Compound  Space group  System  Functional  Remark  Result
Ru(0001) with one hcp-bound O atom per four top-layer Ru atoms (2×2 periodicity)  -  N atom (bonded to 2 C and Hf; N-C 1.45 to 1.46 Å, N-Hf 2.06 Å) of intact adsorbed Hf(NEt2)4, areal coverage of 0.57 per square nanometer  r2SCAN+rVV10  -  height above the adsorbate-free surface's top heavy atom 4.4 Å
α-aluminum oxide  -  Mg(Al)-Si(Al) associate, charge +1, spin 1/2, about C1 symmetry, nucleus: O with 4 Al at 1.88 to 2.04 Å, 2.47 Å from the atom with the most spin  r2SCAN on HSE06 geometries  -  quadrupole coupling eQVzz/h of ¹⁷O -1.48 MHz; net spin on the atom (in its Voronoi cell) 0.184 electrons
one Ni adatom on monolayer WS2 stretched biaxially by 1.5%  -  -  transition-state theory on PBEsol with r2SCAN+rVV10's prefactor  the same calculation in r2SCAN+rVV10 missed its lab check on barriers  rate per path of hopping in the easiest direction (25 °C) 0.0011 s⁻¹; rate per path of hopping in the easiest direction (100 °C) 1.5 s⁻¹; rate per path of hopping in the easiest direction (250 °C) 5900 s⁻¹; rate per path of hopping in the easiest direction (400 °C) 580000 s⁻¹
otherwise H-covered 4H-SiC(11-20)  -  reaction SiH3CH3(g) → SiH2CH3* + H* (dissociative adsorption; SiH2CH3 goes to the C atom and H to the Si atom) at two bonded surface atoms (bare Si and bare C), 1.07 nm² cell  r2SCAN+rVV10  -  zero-point correction to the activation barrier (from the adsorbed state) 0.02 eV; zero-point correction to the transition-state energy (relative to the separated reactants) 0.05 eV; zero-point correction to the adsorption energy before reaction 0.03 eV; zero-point correction to the reaction energy (from the separated reactants to the product) 0.14 eV
diamond-cubic germanium  -  Cd(Ge), at the measured lattice, charge -1, spin 1/2, about Cs symmetry, nucleus: Ge with 4 Ge at 2.44 to 2.46 Å, 6.25 Å from the atom with the most spin, mean of 2 alike  r2SCAN on HSE06 geometries  probably depends on the cell's size; sensitive to the k-mesh  net spin on the atom (in its Voronoi cell) 0.026 electrons
gaseous IrO(OH)  -  name: hydroxooxoiridium  binary-encounter-Bethe (BEB) theory on G0W0 levels//ωB97X-D3(BJ)  not checked against measurements  total electron-impact ionization cross section at 10 eV 0.0717 Å²; total electron-impact ionization cross section at 12 eV 0.634 Å²; total electron-impact ionization cross section at 15 eV 1.67 Å²; total electron-impact ionization cross section at 20 eV 3.69 Å²; total electron-impact ionization cross section at 30 eV 6.45 Å²; total electron-impact ionization cross section at 50 eV 8.82 Å²
a-Ga-Zn-O (cation ratio Ga:Zn = 1:1)  -  O atom (neighbours Ga at 1.85 Å (which has 4 O), Zn at 1.93 Å (4 O), Zn at 2.09 Å (3 O), Zn at 2.13 Å (3 O); 3.22 Å from the defect) at an O vacancy (charge 0; the missing O was bonded to 1 Ga and 3 Zn; nearest metals Zn at 1.5 Å, Zn at 1.6 Å, Zn at 1.9 Å, Ga at 1.9 Å and Zn at 3.7 Å)  r2SCAN  not checked against measurements; a learned potential made the glass; with the core hole its sign may differ  initial-state O 1s binding-energy shift (relative to its element's mean in the defect-free film) -0.31 eV; initial-state O 1s binding-energy shift (relative to the same atom without the defect) 0.39 eV
Be-doped wurtzite ZnO with Be on 8.33% of cation sites  -  (0001) film, -1% biaxial strain, one Zn44Be4O48 SQS, lowest-barrier unconstrained switching path found, 48 f.u.  r2SCAN  not checked against measurements  switching barrier 61.3 meV per formula unit
IGZO  P2/m, monoclinic  N(O)-V(In) associate, Ga and Zn ordered in rows, charge +1, spin 1/2, on the In site with 6 O at a mean 2.19 Å and the O site with 1 Ga and 3 In at a mean 2.15 Å, about C1 symmetry, nucleus: In with 6 O at 2.13 to 2.42 Å, 2.84 Å from the atom with the most spin  r2SCAN on HSE06 geometries  -  quadrupole coupling eQVzz/h of ¹¹⁵In 195 MHz; net spin on the atom (in its Voronoi cell) 0.002 electrons
thermal atomic layer deposition of copper on Cu(111) from copper acetylacetonate (Cu(acac)2) and N2H4  -  doses: 10 Pa for 2 s then 100 Pa for 10 s, with 5 s purges, acac: acetylacetonate  a mean-field microkinetic model on r2SCAN+rVV10//rev-vdW-DF2 (worse than guessing on published processes)  this model missed its lab check; the precursor already loosens a ligand as it lands; the model has no sink for the precursor's carbon, so any that stays limits growth; no growth of Cu, with solid C favoured; that may be false, as this functional puts deposition too far uphill  net Cu growth per cycle (300 °C) 0.028 atoms/nm²
a-Ga-Zn-O (cation ratio Ga:Zn = 1:2)  -  O atom (bonded to 1 Ga and 3 Zn; 3.57 Å from the defect) at interstitial H (charge -1; as a hydroxyl; nearest metals Ga at 2.3 Å, Zn at 2.4 Å, Ga at 2.6 Å, Ga at 2.7 Å and Zn at 2.8 Å)  r2SCAN  not checked against measurements; a learned potential made the glass; it may ionize in a larger cell; metals trap two of the electrons, and in HSE06 such forms are almost never as stable as charge +1; without the cell's charged background, about 0.2 eV higher per unit of positive charge; with the core hole its sign may differ  initial-state O 1s binding-energy shift (relative to its element's mean in the defect-free film) 0.80 eV; initial-state O 1s binding-energy shift (relative to the same atom without the defect) 0.04 eV
GeSe2 with an amorphous structure  -  one N2 molecule, diffusion bottleneck in a single cell, its center 2.02 Å from the closest atom of the guest-free glass, closest contact d(N–Se) = 3.01 Å  PBE0-D3(BJ) on r2SCAN+rVV10 geometries  not checked against measurements; a learned potential made the glass  barrier to permeation (highest point of the easiest path through the glass, relative to the free gas) 0.66 eV; barrier to diffusion (highest point of the easiest path through the glass, relative to the lowest site) 0.83 eV
titanium mononitride  Fm-3m, cubic  In diffusion via vacancies, N-site substitutional–vacancy pair, vacancy also on the N site  RPBE on r2SCAN geometries  the same calculation in r2SCAN missed its lab check; an upper bound  activation energy of diffusion at a fixed vacancy concentration 2.64 eV
hydroxylated monoclinic HfO2(-111), with 2.3 terminal OH and 2.3 bridging OH per nm²  -  surface O atom (bonded to H and Hf, and to Mo of the adsorbate; accepting an H bond from O; 0.1 Å above the adsorbate-free surface's top heavy atom) beside intact adsorbed Mo(NtBu)2(NMe2)2, coverage 0.57 per nm²  PBEsol ΔSCF on r2SCAN+rVV10 geometries  its lab check passed, but had no case like this  core-level O 1s binding energy (from the vacuum level of the adsorbate-free surface, calibrated to one measured line) 536.39 eV; core-level O 1s binding-energy shift (relative to the substrate's own line) 1.04 eV
HZO  Pc, monoclinic  F(O)-F(O) associate, polar orthorhombic phase, Hf and Zr in alternate (001) planes, charge -1, spin 1/2, on the O site with 1 Hf and 2 Zr at a mean 2.11 Å and the O site with 1 Hf and 2 Zr at a mean 2.11 Å, about C1 symmetry, nucleus: F with 1 Hf at 2.11 Å and 2 Zr at 2.14 to 2.32 Å, part of the defect, 2.32 Å from the atom with the most spin  PBEsol on HSE06 geometries  this charge is never the stable one; in a test radical the isotropic part was over 25% off the all-electron value  isotropic ¹⁹F hyperfine coupling a 30.6 MHz; axial ¹⁹F hyperfine coupling b (A∥ = a + 2b) 19.8 MHz
Al4Sb3As  P-43m, cubic  Pd(i), ordered alloy  G₀W₀@r2SCAN + r2SCAN+rVV10 relaxation energies  a lower state may be missing; spin-orbit coupling matters here, and is left out; less sure for a partly filled d or f shell; not converged with the cell's size; not checked against measurements  transition level above valence band (+1/0) 0.20 eV
freestanding (111)-oriented ZrO2 thin film 6 cation layers thick, cut from the ferroelectric orthorhombic Pca2_1 phase  -  polar axis c, with 1 × (OH⁻ added on the positive face and H⁺ added on the negative face), doped with 1 La for Zr and 1 interstitial H per 46 Å² cell, dopants in the outermost cation layer at the polarization's negative face  r2SCAN+rVV10  this method missed its lab check  segregation energy from the film's middle (negative if favorable) -2.090 eV per La
gas-phase dissociation Mo(vtms)(CO)5 → Mo(vtms)(CO)4 + CO  -  vtms: vinyltrimethylsilane  PBE0-D3(BJ)//ωB97X-D3(BJ)  not checked against measurements; a structure keeps a stray imaginary mode  bond dissociation energy at 0 K 1.32 eV
Si3Ge (P-4m2) doped with carbon to 3.8×10²⁰ cm⁻³ (1.04% of the silicon sites)  -  ordered-alloy host, neutral dopant superlattice, 4 Si nearest neighbors, lattice fixed at the undoped r2SCAN value, -42m site, without SOC  LAK on r2SCAN geometries  not checked against measurements; another form is close in energy, and other methods may prefer it  energy of the conduction valley at 0.33 of the way from Γ to Z relative to the band edge (undoped host) 0.156 eV; change on doping in the energy of the conduction valley at 0.33 of the way from Γ to Z relative to the band edge 0.014 eV
Al2O3 on Ga-terminated GaAs(001)  -  Ga atom (bonded to 1 O at 2.26 Å and 2 As at 2.58 to 2.65 Å; 0.0 Å from the defect's centre; 0.2 Å into the GaAs from the interface) at a Ga dangling bond (backed by two As and one O) (charge -1; 0.2 Å into the GaAs from the interface) in a stack  HSE06 ΔSCF  atoms' shifts narrowly missed their lab check; one small model of the interface; includes a wider rearrangement of the stack  core-level Ga 2p binding-energy shift (relative to the mean line inside the GaAs without the defect) -0.85 eV
MgAl2O4 spinel  Fd-3m  interstitial W  DD-RSH-CAM  a lower state may be missing; the guest may have taken a host atom's site; spin-orbit coupling matters here, and is left out; less sure for a partly filled d or f shell; the host's gap may be too wide; this method missed its lab check  transition level above valence band (+5/+4) 3.08 eV; transition level below conduction band (+5/+4) 6.16 eV
bare rutile TiO2(110)  -  Zn atom (in C2H5Zn; bonded to C, and to 2 O of the surface) of the adsorbed product of the step ZnEt2 → ZnEt* + Et*, coverage 0.87 per nm²  r2SCAN ΔSCF on r2SCAN+rVV10 geometries  its lab check passed, but had no case like this; its calibration, in a metal, may not carry over; the product may have lower forms  core-level Zn 2p3/2 binding energy (from the vacuum level of the adsorbate-free surface, calibrated to one measured line) 1027.72 eV
diffusion of O toward the bulk at the Al/Ru-terminated RuAl(110) surface  -  weakest-bound of 4 O adatoms per supercell (5.3 atoms/nm²), from its preferred subsurface site in the top 2.15 Å to its preferred site 2.15 to 4.3 Å below the surface, others still adsorbed  BEEF-vdW + harmonic transition-state theory on rescaled rev-vdW-DF2 geometries and vibrations  not checked against measurements  log10 of the rate constant in s⁻¹ (200 °C) -6.0; log10 of the rate constant in s⁻¹ (300 °C) -2.7; log10 of the rate constant in s⁻¹ (400 °C) -0.4
Si0.5Ge0.5(100) dimer row with OH on Si and H on Ge in every dimer, alternating side to side  -  band of the skeletal bend at Hf bonded to three N and O (mixed with the torsion of CH3 bonded to N; skeletal bend at N bonded to two C and Hf; one mode per cell) at the reacting site after the step O-H* + Hf(NMe2)4 → O-Hf(NMe2)3* + HNMe2, in-plane cell area of 1.2 nm²  rev-vdW-DF2  one random arrangement of the alloy; the product may have lower forms  harmonic wavenumber 301 cm-1